First-principles data

## Al2B3N4P in Imm2, no. 44
PET-OMAD-S (machine-learned potential) results
compression modulus: 229 GPa

## AlLaLi2O4 in I-42m, no. 121, +1.6% biaxial strain in the (110) plane
DFT-HSE06 results
theoretical band gap E_g: 6.50 eV